{"compound": "one F atom replacing one O atom in amorphous In-Zn oxide (In:Zn atomic ratio 1:3)", "system": "charge -1, as a fluoride ion, with two electrons trapped near it, with F bonded to Zn at 2.00 Å, Zn at 2.07 Å, Zn at 2.29 Å, In at 2.59 Å", "method": "r2SCAN", "remark": "a learned potential made the glass; in a larger cell the conduction band may take its electrons", "highest harmonic wavenumber of the defect's atoms, with the host held [cm-1]": 390, "Bader charge of that F [e]": -0.82}
{"compound": "one F atom replacing one O atom in amorphous In-Ga oxide (In:Ga atomic ratio 3:1)", "system": "charge +1, as a fluoride ion, with F bonded to In at 2.26 Å, In at 2.30 Å, In at 2.30 Å, In at 2.43 Å", "method": "r2SCAN", "remark": "a learned potential made the glass", "highest harmonic wavenumber of the defect's atoms, with the host held [cm-1]": 346, "Bader charge of that F [e]": -0.81}
{"compound": "a-InGaZnO (In:Ga:Zn = 2:1:2) with one O atom replaced by F", "system": "charge -1, as a fluoride ion, with two electrons trapped near it, with F bonded to Ga at 2.03 Å, Zn at 2.07 Å, Zn at 2.45 Å", "method": "r2SCAN", "remark": "a learned potential made the glass; in a larger cell the conduction band may take its electrons", "highest harmonic wavenumber of the defect's atoms, with the host held [cm-1]": 318, "Bader charge of that F [e]": -0.81}
{"compound": "amorphous indium gallium zinc oxide (In:Ga:Zn = 1:3:6 in atomic ratio) with interstitial chlorine", "system": "charge -1, as a chloride ion, with Cl bonded to Ga at 2.49 Å, Zn at 2.53 Å, Zn at 2.70 Å", "method": "r2SCAN", "remark": "a learned potential made the glass", "highest harmonic wavenumber of the defect's atoms, with the host held [cm-1]": 248, "Bader charge of that Cl [e]": -0.69}
{"compound": "one Cl atom replacing one O atom in amorphous In-Zn oxide (In:Zn atomic ratio 1:1)", "system": "charge +1, as a chloride ion, with Cl bonded to Zn at 2.46 Å, In at 2.62 Å, In at 2.69 Å, In at 2.82 Å", "method": "r2SCAN", "remark": "a learned potential made the glass", "highest harmonic wavenumber of the defect's atoms, with the host held [cm-1]": 249, "Bader charge of that Cl [e]": -0.68}
{"compound": "a-InGaZnO (In:Ga:Zn = 3:2:1) with one O atom replaced by F", "system": "q = +1, fluoride, d(F–Ga) = 1.92 Å, d(F–In) = 2.39 Å, 2.42 Å", "method": "r2SCAN", "remark": "a learned potential made the glass", "highest harmonic wavenumber of the defect's atoms, with the host held [cm-1]": 405, "Bader charge of that F [e]": -0.81}
{"compound": "a-InGaZnO (In:Ga:Zn = 4:1:1) with one O atom replaced by F", "system": "charge -1, as a fluoride ion, with two electrons trapped near it, with F bonded to Ga at 2.16 Å, In at 2.17 Å, In at 2.33 Å", "method": "r2SCAN", "remark": "a learned potential made the glass; in a larger cell the conduction band may take its electrons", "highest harmonic wavenumber of the defect's atoms, with the host held [cm-1]": 349, "Bader charge of that F [e]": -0.82}
{"compound": "interstitial chlorine in amorphous InGaZnO4", "system": "charge -1, as a chloride ion, with Cl bonded to Zn at 2.39 Å, In at 2.70 Å, Zn at 2.71 Å, In at 2.83 Å", "method": "r2SCAN", "remark": "a learned potential made the glass", "highest harmonic wavenumber of the defect's atoms, with the host held [cm-1]": 269, "Bader charge of that Cl [e]": -0.69}
{"compound": "incorporated water (one molecule, as H2O or two hydroxyls) in amorphous In-Ga-Zn-O with [In]:[Ga]:[Zn] = 1:1:2", "system": "charge 0, as two hydroxyls, with O bonded to Ga at 1.87 Å, Zn at 2.03 Å, and O bonded to Zn at 2.04 Å, Zn at 2.19 Å, In at 2.19 Å", "method": "r2SCAN", "remark": "a learned potential made the glass", "highest harmonic wavenumber of the defect's atoms, with the host held [cm-1]": 3412, "mean Bader charge of that O [e]": -1.29}
{"compound": "amorphous indium gallium zinc oxide (In:Ga:Zn = 2:1:3 in atomic ratio) with interstitial fluorine", "system": "charge -1, as a fluoride ion, with F bonded to Zn at 2.13 Å, Zn at 2.21 Å, In at 2.21 Å", "method": "r2SCAN", "remark": "a learned potential made the glass", "highest harmonic wavenumber of the defect's atoms, with the host held [cm-1]": 341, "Bader charge of that F [e]": -0.81}
{"compound": "a-InGaZnO (In:Ga:Zn = 1:3:2) with one O atom replaced by N", "system": "charge -1, as a nitride ion, with N bonded to Ga at 1.86 Å, Ga at 1.86 Å, Ga at 2.02 Å, In at 2.19 Å", "method": "r2SCAN", "remark": "a learned potential made the glass", "highest harmonic wavenumber of the defect's atoms, with the host held [cm-1]": 823, "Bader charge of that N [e]": -1.63}
{"compound": "amorphous indium gallium zinc oxide (In:Ga:Zn = 2:1:1 in atomic ratio) with interstitial fluorine", "system": "q = -1, fluoride, d(F–In) = 2.21 Å, 2.25 Å", "method": "r2SCAN", "remark": "a learned potential made the glass", "highest harmonic wavenumber of the defect's atoms, with the host held [cm-1]": 346, "Bader charge of that F [e]": -0.81}
{"compound": "interstitial O in amorphous In-Ga-O with an In/Ga atomic ratio of 1/1", "system": "charge -2, as an oxide ion, with O bonded to Ga at 1.99 Å, Ga at 2.02 Å, Ga at 2.09 Å, In at 2.22 Å", "method": "r2SCAN", "remark": "a learned potential made the glass", "highest harmonic wavenumber of the defect's atoms, with the host held [cm-1]": 525, "Bader charge of that O [e]": -1.32}
{"compound": "N on O's site in amorphous In-Ga-Zn oxide (In:Ga:Zn = 2:3:1)", "system": "charge -1, as a nitride ion, with N bonded to Ga at 1.90 Å, Ga at 1.90 Å, Zn at 2.05 Å, In at 2.10 Å", "method": "r2SCAN", "remark": "a learned potential made the glass", "highest harmonic wavenumber of the defect's atoms, with the host held [cm-1]": 687, "Bader charge of that N [e]": -1.56}
{"compound": "F on O's site in amorphous In-Ga oxide (In:Ga = 1:2)", "system": "charge +1, as a fluoride ion, with F bonded to Ga at 1.86 Å, In at 2.15 Å", "method": "r2SCAN", "remark": "a learned potential made the glass", "highest harmonic wavenumber of the defect's atoms, with the host held [cm-1]": 529, "Bader charge of that F [e]": -0.79}
{"compound": "Cl on O's site in amorphous In-Ga oxide (In:Ga = 2:1)", "system": "charge +1, as a chloride ion, with Cl bonded to Ga at 2.31 Å, In at 2.54 Å, In at 2.77 Å, In at 2.92 Å", "method": "r2SCAN", "remark": "a learned potential made the glass", "highest harmonic wavenumber of the defect's atoms, with the host held [cm-1]": 332, "Bader charge of that Cl [e]": -0.64}